formula & symmetry & case & theory & surface energy [J/m²] \\
\hline
NaLiPtSb & F$\bar{4}$3m & (110)-oriented surface & r²SCAN+rVV10 & 0.6 \\
D03 LaMg$_{3}$ & - & (111)-oriented surface & PBE & 0.9 \\